{"compound": "ordered Hf₀.₅Zr₁.₅Ni₃", "space_group": "Cm, monoclinic", "method": "DFT (LDA)", "remark": "doubtful: it includes the strain energy of another functional's geometry", "ΔE_mix vs. Cmce Zr₂Ni₃ and Cmce Hf₂Ni₃ [meV per atom]": 0.470}